At the WC level, Zn5Pd2Ba (Immm) shows an electronic DOS in a window of about ±0.2 eV centered on the Fermi energy of 0.443 states/eV per atom.
At the r2SCAN meta-GGA level, Hg2Mn2SeTe3 (Cm) (lattice parameters set to Zn2Hg2SeTe3 values) shows an electronic DOS in a window of about ±0.2 eV centered on the Fermi energy of 0.040 states/eV per atom, a spin polarisation of the electronic states near the Fermi level of 57.83 % and a max. atomic spin moment ms of 4.388 μB.
At the WC level, AlSrBa2O (P4/mmm) (lattice parameters set to Ba2SrInO values) shows an electronic DOS in a window of about ±0.2 eV centered on the Fermi energy of 0.759 states/eV per atom.
At the OFR2 level, beta-ZrSi (Cmcm) (-3% uniaxial strain along [001], other dimensions held) shows an electronic DOS in a window of about ±0.2 eV centered on the Fermi energy of 0.259 states/eV per atom and a mean Fermi speed of 5.154 10⁵ m/s.
According to HSE06 hybrid DFT, ordered YP0.8Sb0.2 (R-3m) ((10-10) biaxial strain, ε = -4.5%) has an electronic DOS in a window of about ±0.2 eV centered on the Fermi energy of 0.122 states/eV per atom.
At the DFT (PBEsol) level, FeMn (R-3m) shows an electronic DOS in a window of about ±0.2 eV centered on the Fermi energy of 1.588 states/eV per atom, a mean Fermi speed of 3.171 10⁵ m/s, a spin polarisation of the electronic states near the Fermi level of 6.90 % and a max. atomic spin moment ms of 0.228 μB.
According to HSE06 hybrid DFT, NbHf3CN3 (Amm2) has an electronic DOS in a window of about ±0.2 eV centered on the Fermi energy of 0.252 states/eV per atom, a VRH shear modulus G of 175.6 GPa, a Young's modulus (Voigt–Reuss–Hill average) of 435.8 GPa, a Poisson's ratio (Hill) of 0.241, a longitudinal wave speed cL in a polycrystal of 6.475 km/s and a vt (polycrystal) of 3.782 km/s.
At the r²SCAN-L level, Sn2ZnY (P4/nmm) shows an electronic DOS in a window of about ±0.2 eV centered on the Fermi energy of 0.403 states/eV per atom.
At the DFT-LDA level, AuPd (Pm-3m) shows an electronic DOS in a window of about ±0.2 eV centered on the Fermi energy of 0.710 states/eV per atom and a mean Fermi speed of 4.478 10⁵ m/s.
According to DFT (PBEsol), MnV4 (R-3m) has an electronic DOS in a window of about ±0.2 eV centered on the Fermi energy of 1.081 states/eV per atom.
At the DFT (PBEsol) level, ordered Ta0.75Nb0.25 (Cmcm) (+2.25% shear, axes [001] and [100]) shows an electronic DOS in a window of about ±0.2 eV centered on the Fermi energy of 1.329 states/eV per atom, a ΔE vs. the undeformed cell of 1.784 meV/atom and a shear stress of 1.447 GPa.
At the SCAN+rVV10 level, Pt2Co3Fe3 (P4mm) shows an electronic DOS in a window of about ±0.2 eV centered on the Fermi energy of 0.487 states/eV per atom, a spin polarisation of the electronic states near the Fermi level of -37.91 % and a max. atomic spin moment ms of 3.111 μB.